Q: What does r²SCAN+rVV10 give for a BiOCl/WSeS heterobilayer?
A: The binding energy between the layers is 14.1 meV Å⁻², the d_interlayer is 3.31 Å and the interface dipole (ID) is -0.0549 eV.

Q: What does r²SCAN+rVV10 give for I41/amd YPO4(100) on I41/amd YVO4(100)?
A: The interfacial work of separation is 1.80 J m⁻², the shortest distance across the interface is 2.24 Å and the dipole-induced potential shift at the interface is 0.0546 eV.

Task: estimate the a learned potential, on a structure that it relaxed and DFT didn't result for anti-rutile dititanium nitride (partner: Ni(111), face: (0 0 1)).
Answer: adhesion work with the nickel (111) surface predicted by a machine-learned interatomic potential on its own optimized geometry, without DFT optimization 4.01 J m⁻², wetting ratio with Ni(111) from a machine-learned potential (structure relaxed with that potential, not with DFT) 0.84 and interface energy with Ni(111) from a machine-learned potential (structure relaxed with that potential, not DFT) 1.57 J m⁻²

Q: What does G₀W₀@r²SCAN (with r²SCAN's spin-orbit coupling added) give for Ba3(AsO4)2 in R-3m?
A: The calculated Eg^dir (G0W0+SOC) is 7.53 eV and the calculated energy of the minimum direct gap above Eg in G₀W₀ with SO coupling is 0.21 eV.

Q: What does HSE06 with r²SCAN's spin-orbit shift give for an In2Se3-oct/WTe2 heterobilayer (remark: unreliable, as it has next to no gap)?
A: The calculated band gap Eg of the bottom layer is 1.14 eV and the calculated band gap Eg of the top layer is 1.50 eV.

Task: estimate the r²SCAN+rVV10 result for CdCl2 on ZrSe3.
Answer: binding energy between the layers 11.5 meV Å⁻², d_interlayer 3.47 Å and interface dipole (ID) -0.0312 eV

Q: What does r²SCAN+rVV10 with HSE06 band edges give for I4_1/amd HfSiO4 (100) covered by P4/mmm NbRu (101), coincidence cell 4 (remark: this method failed a lab check: a barrier's change between two metals on one substrate)?
A: The electron Schottky barrier is 2.36 eV and the hole Schottky barrier is 4.93 eV.

Q: What does r²SCAN+rVV10 give for Fm-3m SrCl2 (111) grown on P4/nmm LaOF (101)?
A: The interfacial work of separation is 0.346 J m⁻², the shortest distance across the interface is 2.49 Å and the dipole-induced potential shift at the interface is 0.698 eV.